First-principles data

According to optB88-vdW on rev-vdW-DF2 geometries, an ordered monolayer of the aminosilane C10H17NSi (O-H* + R-SiMe2(NMe2) → O-SiMe2R* + HNMe2, R = phenyl) on α-quartz SiO2(0001) slab with a geminal hydroxyl coverage of 9.7 OH/nm² (molecules packed at 3.25 per nm², 2 to a cell) (remark: not checked against measurements; includes a rearrangement of the surface) has a ΔE_rxn per molecule (vs uncoated surface + gas, negative if favourable) of -0.45 eV.

At the r²SCAN+rVV10 level, the 180° domain wall on (100) in polar orthorhombic (Pca21) HfO2 (with the tetragonal pattern reversed and the polar layers in register, at -3% biaxial strain across the polar axis) (remark: not checked against measurements) shows a domain wall energy of 121.5 mJ/m², an energy barrier for rigid translation of the entire wall by one step, O crossing the cation plane of 59.1 mJ/m², a field that removes the barrier for the whole wall to move at 0 K (with oxygen crossing the cation plane) of 6.0 MV/cm, a ΔP_wall, oxygen crossing the cation plane of 132.6 μC cm⁻² and an expansion perpendicular to the domain wall of -5 pm.

At the harmonic transition-state theory on optB88-vdW//rev-vdW-DF2 level, BBB* → B2* + B* on the Si-terminated CoSi2(111) surface (remark: the same calculation in rev-vdW-DF2 missed its lab check on barriers; a pose that displaces a surface atom is lower; the saddle has no imaginary mode on a rigid slab; the surface itself rearranges; a lower path, on which other bonds change too, may exist) shows a log10 kf(200 °C) in s⁻¹ of 3.9, a log10 kf(300 °C) in s⁻¹ of 5.4 and a log10 kf(400 °C) in s⁻¹ of 6.4.

According to transition-state theory on optB88-vdW//r²SCAN+rVV10, tricarbonyl(cycloheptatriene)molybdenum adsorbed on a full inhibitor layer of acetylacetone (enol) (bound by Hacac + NH2* → C5H7O2* + NH3; 3.4 per nm²), less one molecule per cell, on amorphous Si3N4 with 4.3 NH2 and 4.3 NH per 100 Å² of surface (supercell area of 1.16 nm²) (remark: not checked against measurements; one patch of a glass that a learned potential made; the slab has a lower form; with estimated vibrations) has an Arrhenius activation energy Ea,des for desorption of the intact molecule, T = 250 °C of 0.94 eV, a lg(k_des/s⁻¹), molecular desorption, T = 150 °C of 6.7, a lg(k_des/s⁻¹), molecular desorption, T = 250 °C of 8.9 and a lg(k_des/s⁻¹), molecular desorption, T = 350 °C of 10.3.